| Crystal | Space group | Theory | Result |
|---|---|---|---|
| Tl3NbSe2S2 | Fmm2 | r²SCAN shifted to the HSE06 gap with spin–orbit coupling | refractive index at 589 nm (along a) 3.17; refractive index at 589 nm (along b) 3.21; refractive index at 589 nm (along c) 3.21 |
| Sr(BF4)F | C2/c, no. 15 | r²SCAN shifted to the HSE06 gap | refractive index at 589 nm (along b) 1.30; refractive index at 589 nm (at 29° from c) 1.30; refractive index at 589 nm (at 57° from a) 1.32 |
| RbHg2FeF8 | P-1, no. 2 | r²SCAN+U shifted to the HSE06 gap | refractive index at 589 nm (at 31° from a) 1.57; refractive index at 589 nm (at 33° from b) 1.62; refractive index at 589 nm (at 39° from c) 1.67 |
| Cs2LiGaP2 | Ibam | r²SCAN+rVV10 shifted to the HSE06 gap | refractive index at 589 nm (along a) 2.88; refractive index at 589 nm (along b) 2.74; refractive index at 589 nm (along c) 3.04 |